- the reaction HCHO* → CH2* + O* on Ru(0001) precovered with 1.3 PhEt per nm², 1.59 nm² cell, PhEt: ethylbenzene: rev-vdW-DF2 (remark: this method missed its lab check on clean surfaces' barriers; the clean surface's cell may differ in width) transition-state energy relative to that on the clean surface, both referenced to the gas phase 0.06 eV
- the reaction Rh(acac)(cod)* + H* → Rh(cod)* + Hacac* on Rh(111) precovered with 5.1 H per nm², 1.57 nm² cell, Hacac: acetylacetone (enol), acac: acetylacetonate, cod: 1,5-cyclooctadiene: optB88-vdW//rev-vdW-DF2 (remark: the same calculation in rev-vdW-DF2 missed its lab check on clean surfaces' barriers; a lower path, on which other bonds change too, may exist; the clean surface's value is doubtful; the clean surface's cell may differ in width) transition-state energy relative to that on the clean surface, both referenced to the gas phase -0.17 eV
- reaction chd* → cyclo[CH2CHCHCHCHCH]* + H* on Ir(111) precovered with 3.1 acac per nm², 1.61 nm² cell, acac: acetylacetonate, chd: 1,3-cyclohexadiene: RPBE//rev-vdW-DF2 (remark: the layer has a lower arrangement that the search missed; the layer rearranges into a higher form than its reference, and a lower one may exist; the search may have missed a lower arrangement of the layer; it binds differently on the clean surface; the clean surface's cell may differ in width) transition-state energy relative to that on the clean surface, both referenced to the gas phase 3.37 eV